Calculated properties

Y8AuIn3 (P63mc) | r2SCAN | Y 4d electron count per atom (filled states): 2.0 | occupied Y 4d band center relative to the Fermi level: -1.71 eV | Au 5d electron count per atom (filled states): 9.5 | occupied Au 5d band center relative to the Fermi level: -5.31 eV | In 5s electron count per atom (filled states): 1.2 | occupied In 5s band center relative to the Fermi level: -5.91 eV
Hf2GaAl5 (Pbam) | r2SCAN | Hf 5d electron count per atom (filled states): 3.5 | occupied Hf 5d band center relative to the Fermi level: -3.04 eV | Ga 4s electron count per atom (filled states): 1.0 | occupied Ga 4s band center relative to the Fermi level: -7.36 eV | Ga 4p electron count per atom (filled states): 2.2 | occupied Ga 4p band center relative to the Fermi level: -4.28 eV